Simulation summary

Task: estimate the r2SCAN meta-GGA result for Ti2HfMoC4 [P2/m].
Answer: cell parameter a 5.393 Å, b lattice parameter 3.118 Å, lattice constant c 5.407 Å, ρ_calc 8.091 g/cm3, mean nearest-neighbor separation 2.183 Å and β (conventional cell) 109.2 degrees

Q: What does WC give for RuPd2Pt3Si3 [Amm2]?
A: The electronic DOS in a window of about ±0.2 eV centered on the Fermi energy is 0.453 states/eV per atom.

Task: estimate the r2SCAN+SOC result for Sc2GaAlN4 [P4/mmm].
Answer: polycrystalline shear modulus in the Voigt-Reuss-Hill approximation 163.1 GPa, isotropic Young's modulus in the Voigt–Reuss–Hill (VRH) scheme 391.7 GPa, second-order elastic constant C11 466.8 GPa, second-order elastic constant C12 57.30 GPa and second-order elastic constant C13 135.4 GPa

Task: estimate the r2SCAN meta-GGA result for BaSr2P2O8 [R-3m] (+4.5% biaxial strain in the (0001) plane).
Answer: CBM effective mass 0.43 m₀